{"formula": "Ca3Ni4In4", "sg": "I-43m", "case": "(100) face, top layer 3 Ca, then 2 Ni", "xc": "r²SCAN", "workfunction [eV]": 2.85}
{"formula": "Y3Sn4", "sg": "Cmcm", "case": "neutral vacant tin site, Wyckoff 4a, (x, y, z) = (0, 0, 0), Sn-rich chemical potentials", "xc": "r²SCAN", "E_form [eV]": 1.17}
{"formula": "Sr6Co(CN2)2N3", "sg": "P2_12_12", "case": "(110) face, top layer 2 Sr, then N, from the bulk band edges", "xc": "HSE06", "remark": "The ionisation energy lies outside the usual range, so it may be wrong", "EA [eV]": 1.61}
{"formula": "Cu2ZrTe2Se", "sg": "C2/m", "case": "(20-1) face, top layer Se, then Te", "xc": "r²SCAN", "surface energy [J m⁻²]": 0.19}
{"formula": "TiGeSi", "sg": "Cmcm", "case": "(001) face, top layer half a plane of TiGeSi, then TiGeSi", "xc": "r²SCAN", "isotropic surface stress f (tensile positive) [N/m]": 2.4}
{"formula": "KPr(SO4)2", "sg": "P-1", "case": "neutral vacant oxygen site, 2i site at (0.17, 0.88, 0.1), O-rich conditions", "xc": "r²SCAN", "E_form [eV]": 2.97}
{"formula": "Sr4O(SeO3)Se2", "sg": "Pm", "case": "N on O's site, site 2c at 0.18 0.14 0.36, in the growth that favours it most", "xc": "r2SCAN with HSE06 band edges", "remark": "further charges may be stable", "E_f(q = 0, EF = E_VBM) [eV]": 3.22, "E_f(q = -1, EF = E_VBM) [eV]": 4.02}
{"formula": "LaAuZn3", "sg": "Cmcm", "case": "(001) face, top layer 2 Zn, then LaAuZn", "xc": "r²SCAN", "workfunction [eV]": 4.01}
{"formula": "zinc-blende ZnS", "case": "diffusion of interstitial tin, 2+ charge state", "xc": "r²SCAN", "remark": "In r2SCAN a form with the displaced host atom further from the guest, or the host further rearranged, lies up to 0.2 eV below the lowest compact form; this method missed its lab check", "Em (3D) [eV]": 0.34}
{"formula": "rock-salt ZrN", "sg": "Fm-3m", "case": "diffusion of the Ga_Zr-Va_Zr complex", "xc": "r²SCAN", "remark": "The lowest form has the vacancy as far from the guest as the definition allows, so they may repel, and be kept together only by the definition", "Em (3D) [eV]": 3.35, "highest saddle-point energy for solute jumps [eV]": 0.87}
{"formula": "MgHgZn2Se4", "sg": "I-42m", "case": "lithium atom occupying a zinc lattice site", "xc": "HSE06", "remark": "further charges may be stable", "(1+/1-) CTL above the VBM [eV]": 0.12, "(1+/1-) CTL below the CBM [eV]": 1.86}
{"formula": "NaMoSbO5", "sg": "P2_1/c", "case": "(120) face, top layer O, then O, Mo, Na, O, O and SbO, from the bulk band edges", "xc": "r²SCAN", "ionisation energy [eV]": 7.29}